Computed values

We ran ωB97M-V//ωB97X-D3(BJ) on gaseous CuCl(NMe3) (name: chloro(trimethylamine)copper) (remark: the ion is at best metastable) and found that its Cu 4s character of the added electron's orbital in the dissociated anion is 73 %, its Cl 3p character of the added electron's orbital in the dissociated anion is 9 %, its portion of the attached electron's MO in the fragmented anion not spanned by the occupied free-atom shells is 13 % and its excess-electron orbital RMS radius, dissociated anion is 2.2 Å. We ran HISS on (V_N + F) near the interface of polar-oriented GaN with overlying Si₃N₄ (Si₃N₄/GaN interface #1 (Ga-polar, (0001)), 1.2 Å on the amorphous Si₃N₄ side) (remark: one site in one model; not checked against measurements) and found that its binding energy of F relative to a free F atom (positive if bound), charge state +2 before and after binding is 6.83 eV, its binding energy of F relative to a free F atom (positive if bound), charge state +1 before and after binding is 4.83 eV, its binding energy of F relative to a free F atom (positive if bound), charge state 0 before and after binding is 5.38 eV, its binding energy (BE) relative to gas-phase atomic F (EF − E_VBM = 0 in GaN, positive means bound) is 5.23 eV, its Eb vs. free F atom (EF = Ev + Eg/2 in GaN, > 0 if bound) is 5.72 eV and its F binding energy relative to the gas-phase atom (positive when bound, electron chemical potential at the GaN CBM) is 4.68 eV. When an O atom (of a hydroxyl; neighbours Zn at 2.10 Å (which has 5 O), In at 2.16 Å (6 O), In at 2.23 Å (5 O); H at 0.977 Å; 0.98 Å from the defect) at interstitial H (charge +1; as a hydroxyl; nearest metals Zn at 2.4 Å, Zn at 2.5 Å, Zn at 2.5 Å, In at 2.6 Å and In at 2.7 Å) in amorphous In-Ga-Zn oxide (In:Ga:Zn = 5:1:3) is calculated with LAK ΔSCF on r2SCAN geometries (remark: a learned potential made the glass; the structure isn't a minimum in HSE06; includes a lasting rearrangement of the glass; without the cell's charged background, about 0.2 eV higher per unit of positive charge), the oxygen 1s core-level binding energy minus its mean value in the film without defects is 1.79 eV. We ran PBEsol ΔSCF on r2SCAN geometries on an O atom (bonded to 3 Hf at 2.02 to 2.26 Å; 2.4 Å from the defect's centre; 4.5 Å into the monoclinic HfO2(010) from the electrode's outer plane) at an O vacancy (4.4 Å into the monoclinic HfO2(010) from the electrode's outer plane) in a stack of MIM structure with a monoclinic HfO₂(010) dielectric and TiN(001) electrodes (remark: atoms' shifts narrowly missed their lab check; one small model of the interface; the stack has a lower, rebuilt form; the shift's zero is unsure by a few tenths of an eV) and found that its O 1s binding energy shift referenced to the average in defect-free monoclinic HfO₂(010) at 3–5.5 Å from the metal is -0.24 eV, its initial-state O 1s binding-energy shift with respect to the mean peak position 3–5.5 Å from the metal in monoclinic HfO₂(010) without the defect is -0.12 eV and its O 1s core-level shift due to final-state effects, taking as reference the mean line 3 to 5.5 Å from the metal in the defect-free monoclinic HfO₂(010) film is -0.12 eV.